First-principles data

Ag2InGaS4 [I-42m] was studied in DFT (PBEsol), where its formation energy equals -0.46 eV per atom.

Within DFT (PBEsol), Ca4Ni4AlCd [Pmmm] is found to have a volume of 19.6 Å³ per atom.

Within hybrid DFT (HSE06), La2CdS4 [Fd-3m] is found to have a theoretical smallest direct gap of 1.931 eV. When La2CdS4 (Th3P4 type, I-43d) is measured, the optical gap is 2.6 eV (approximate, optical absorption).

Within DFT (PBEsol), Ti2ZnN [P63/mmc] (+2% biaxial strain in the (0001) plane) is found to have a density of states within about 0.2 eV of the Fermi level of 0.471 states/eV per atom, an energy relative to the unstrained cell of 10.32 meV/atom and a mean in-plane stress, positive in tension of 6.682 GPa.